formula & symmetry & method & result \\
\hline
Sr2Ca3As3 & P63/mcm & r2SCAN+rVV10 & electrons per atom (filled shells, As 4s) 1.8; band centre from the Fermi level (filled shells, As 4s) -10.67 eV; electrons per atom (filled shells, As 4p) 4.9; band centre from the Fermi level (filled shells, As 4p) -2.62 eV \\
C$_{21}$H$_{15}$FO & C2, monoclinic & r2SCAN+rVV10 & electrons per atom (filled shells, C 2p) 2.8; band centre from the valence band top (filled shells, C 2p) -5.00 eV; electrons per atom (filled shells, H 1s) 0.7; band centre from the valence band top (filled shells, H 1s) -6.12 eV; electrons per atom (filled shells, O 2p) 4.7; band centre from the valence band top (filled shells, O 2p) -4.74 eV \\
Al$_2$Mg$_5$ & Ibam, orthorhombic & r2SCAN & electrons per atom (filled shells, Al 3p) 3.7; band centre from the Fermi level (filled shells, Al 3p) -2.32 eV \\
Ba$_3$Pt$_2$ & P-3m1, trigonal & r2SCAN & electrons per atom (filled shells, Ba 5p) 6.0; band centre from the Fermi level (filled shells, Ba 5p) -14.05 eV; electrons per atom (filled shells, Pt 5d) 9.5; band centre from the Fermi level (filled shells, Pt 5d) -2.69 eV \\
AcRb$_3$Te$_6$Th$_2$ & C2/m, monoclinic & r2SCAN+rVV10 & electrons per atom (filled shells, Th 5f) 0.5; band centre from the Fermi level (filled shells, Th 5f) -2.75 eV; electrons per atom (filled shells, Te 5s) 1.7; band centre from the Fermi level (filled shells, Te 5s) -11.82 eV; electrons per atom (filled shells, Te 5p) 4.6; band centre from the Fermi level (filled shells, Te 5p) -3.50 eV \\
AlF$_4$Tl & I4/mcm, tetragonal & r2SCAN & electrons per atom (filled shells, F 2p) 5.7; band centre from the valence band top (filled shells, F 2p) -3.16 eV \\
CdMoTeO6 & P-421m & r2SCAN+rVV10 & electrons per atom (filled shells, Cd 4d) 9.9; band centre from the valence band top (filled shells, Cd 4d) -5.90 eV; electrons per atom (filled shells, Mo 4d) 3.4; band centre from the valence band top (filled shells, Mo 4d) -3.83 eV; electrons per atom (filled shells, Te 5s) 1.4; band centre from the valence band top (filled shells, Te 5s) -7.58 eV \\
La3Y & C2/m & r2SCAN & electrons per atom (filled shells, La 5d) 2.4; band centre from the Fermi level (filled shells, La 5d) -0.92 eV; electrons per atom (filled shells, La 4f) 0.1; band centre from the Fermi level (filled shells, La 4f) -0.57 eV; electrons per atom (filled shells, Y 4d) 1.8; band centre from the Fermi level (filled shells, Y 4d) -0.86 eV \\
Co$_6$Ge$_4$Sc & P-6m2, hexagonal & r2SCAN & electrons per atom (filled shells, Ge 4p) 3.1; band centre from the Fermi level (filled shells, Ge 4p) -4.00 eV \\
AlGaLa$_2$ & P2$_1$/m, monoclinic & r2SCAN & electrons per atom (filled shells, La 5d) 2.1; band centre from the Fermi level (filled shells, La 5d) -1.26 eV; electrons per atom (filled shells, La 4f) 0.1; band centre from the Fermi level (filled shells, La 4f) -0.87 eV; electrons per atom (filled shells, Ga 4s) 1.1; band centre from the Fermi level (filled shells, Ga 4s) -5.94 eV \\
tetragonal B4 Ce1 Co4 & P42/nmc & r2SCAN & electrons per atom (filled shells, Ce 5d) 2.6; band centre from the Fermi level (filled shells, Ce 5d) -3.91 eV; electrons per atom (filled shells, Ce 4f) 1.0; band centre from the Fermi level (filled shells, Ce 4f) -1.41 eV; electrons per atom (filled shells, Co 3d) 7.8; band centre from the Fermi level (filled shells, Co 3d) -2.54 eV \\
AlCuMg & Cmcm, orthorhombic & r2SCAN & electrons per atom (filled shells, Cu 3d) 9.8; band centre from the Fermi level (filled shells, Cu 3d) -3.98 eV; electrons per atom (filled shells, Al 3p) 3.1; band centre from the Fermi level (filled shells, Al 3p) -3.76 eV \\
C$_{11}$H$_8$Fe$_2$O$_7$S$_2$ & P-1, triclinic & r2SCAN+rVV10 & electrons per atom (filled shells, Fe 3d) 6.9; band centre from the valence band top (filled shells, Fe 3d) -1.69 eV; electrons per atom (filled shells, H 1s) 0.7; band centre from the valence band top (filled shells, H 1s) -5.21 eV; electrons per atom (filled shells, C 2p) 2.5; band centre from the valence band top (filled shells, C 2p) -5.35 eV \\
elpasolite K2NaScF6 & - & r2SCAN & electrons per atom (filled shells, K 3p) 6.0; band centre from the valence band top (filled shells, K 3p) -9.64 eV; electrons per atom (filled shells, Sc 3d) 1.1; band centre from the valence band top (filled shells, Sc 3d) -1.64 eV; electrons per atom (filled shells, F 2p) 5.7; band centre from the valence band top (filled shells, F 2p) -0.94 eV \\
α-Mg$_2$O$_7$P$_2$ & P2$_1$/c, monoclinic & r2SCAN & electrons per atom (filled shells, P 3p) 1.1; band centre from the valence band top (filled shells, P 3p) -5.39 eV; electrons per atom (filled shells, O 2p) 5.2; band centre from the valence band top (filled shells, O 2p) -2.92 eV \\
TaPd6Cu3 & P21/m & r2SCAN & electrons per atom (filled shells, Ta 5d) 3.6; band centre from the Fermi level (filled shells, Ta 5d) -3.61 eV; electrons per atom (filled shells, Pd 4d) 9.3; band centre from the Fermi level (filled shells, Pd 4d) -3.22 eV; electrons per atom (filled shells, Cu 3d) 9.8; band centre from the Fermi level (filled shells, Cu 3d) -2.21 eV \\